NbCu (P63/mmc)
functional: DFT-PBEsol
bulk elastic modulus: 167 GPa

TiMoC (P3m1)
functional: PET-OMat-S (machine-learned potential)
remark: doubtful: the cell is unstable against strain in DFT
bulk elastic modulus: 210 GPa

tetragonal ordered Ta$_{0.5}$Nb$_{0.5}$Ru (P4/mmm)
functional: DFT-PBEsol
bulk elastic modulus: 255 GPa

hexagonal RuWHfC (P$\bar{6}$m2)
functional: DFT-PBEsol
bulk elastic modulus: 265 GPa

tetragonal ordered Ge$_{0.25}$Si$_{0.75}$ (P$\bar{4}$m2), (110)-plane biaxial strain: +1.2%
functional: DFT-PBEsol
bulk elastic modulus: 82 GPa

Y2CdHg (P4/mmm)
functional: PET-OMAD-S (machine-learned potential)
bulk elastic modulus: 63 GPa

C15 LaPt2 (Fd-3m)
functional: DFT-PBEsol
bulk elastic modulus: 166 GPa

CaGe2 (P-3m1)
functional: DFT-PBEsol
bulk elastic modulus: 54 GPa

GaAl2P2N (I-4m2)
functional: PET-OMat-S+D3(BJ) (machine-learned potential)
bulk elastic modulus: 106 GPa

cubic WV (Pm$\bar{3}$m)
functional: PET-OMAD-S (machine-learned potential)
bulk elastic modulus: 235 GPa

thortveitite-type Sc$_2$Si$_2$O$_7$
functional: PET-OMAD-S (machine-learned potential)
bulk elastic modulus: 164 GPa

monoclinic Nb$_2$YLaO$_8$ (C2)
functional: PET-OMAD-S (machine-learned potential)
bulk elastic modulus: 131 GPa

Bi-I, P = 1 GPa
functional: DFT-PBEsol
bulk elastic modulus: 45 GPa
experiment: Bi (I, R-3m) at ambient pressure: bulk modulus = 31.5 GPa

PtAu (P4/mmm)
functional: DFT-PBEsol
bulk elastic modulus: 228 GPa

tetragonal ordered Cs$_{0.5}$Rb$_{0.5}$I (P4/mmm)
functional: DFT (LDA)
bulk elastic modulus: 14 GPa

tetragonal PbBaSe$_2$ (P4/mmm)
functional: DFT-PBEsol
bulk elastic modulus: 45 GPa